First-principles data

compound & case & functional & remark & net Ir growth per cycle (100 °C) [atoms/nm²] & net Ir growth per cycle (200 °C) [atoms/nm²] & net Ir growth per cycle (300 °C) [atoms/nm²] & net Ir growth per cycle (400 °C) [atoms/nm²] \\
\hline
thermal ALD of Ir on Ir(111) from Ir(MeCp)(chd), then chd & doses: 10 Pa for 2 s then 100 Pa for 10 s, with 5 s purges, chd: 1,3-cyclohexadiene & a mean-field microkinetic model on RPBE//rev-vdW-DF2 (worse than guessing on published processes) & this model missed its lab check; the model has no sink for the precursor's carbon, so any that stays limits growth; no growth of Ir; that may be false, as this functional puts deposition too far uphill & 0.00 & 0.00 & 0.00 & 0.00 \\